DFT results

Task: estimate the MACE-MPA-0 (machine-learned potential) result for LaNiO2 (P4/mmm).
Answer: bulk modulus 106 GPa

Q: What does rVV10 give for Mn2GeCl6 (C2/m)?
A: The bulk modulus is 24 GPa.

Q: What does PET-OMat-S (machine-learned potential) give for PdCu2Li2 (R-3m)?
A: The bulk modulus is 72 GPa.

Task: estimate the DFT-PBEsol result for WNi4Ag3 (I4/mmm).
Answer: bulk modulus 183 GPa

Q: What does PET-OMat-S (machine-learned potential) give for TaNbCo4 (P-3m1)?
A: The bulk modulus is 207 GPa.

Q: What does Stillinger-Weber (force field) give for Cd2Zn4S3Se3 (P3m1)?
A: The bulk modulus is 72 GPa.

Q: What does DFT-r2SCAN give for Ga3AlNAs3 (P3m1)?
A: The bulk modulus is 83 GPa.

Task: estimate the rev-vdW-DF2 result for LaHBrI (P-3m1) (using the YHBrI cell parameters).
Answer: bulk modulus 46 GPa

Task: estimate the DFT-PBEsol result for Mn3FePt4 (P4/mmm) (remark: not the ground state).
Answer: bulk modulus 178 GPa

Measurements on CsPbBr3 (Pnma) find a bulk modulus of 15.5 GPa.
Q: What does DFT-PBEsol give for orthorhombic CsPbBr3?
A: The bulk modulus is 15 GPa.

Task: estimate the MACE-MPA-0 (machine-learned potential) result for Mn2Se3 (P21/m).
Answer: bulk modulus 36 GPa

Q: What does optB88-vdW give for Cd4Te3S (Pm-3m)?
A: The bulk modulus is 52 GPa.

Task: estimate the DFT-HSE06 result for Y3ScGa4O12 (Pm) (using the Y3ScAl4O12 cell parameters).
Answer: bulk modulus 279 GPa

Task: estimate the DFT-HSE06 result for SnGe5N8 (F-43m).
Answer: bulk modulus 244 GPa

Experiment gives Al (Fm-3m) a bulk modulus of 70 GPa (typical value).
Task: estimate the EAM (force field) result for hcp Al (P63/mmc).
Answer: bulk modulus 81 GPa

Q: What does SevenNet-l3i5 (machine-learned potential) give for Be2CuInTe4 (I-42m)?
A: The bulk modulus is 46 GPa.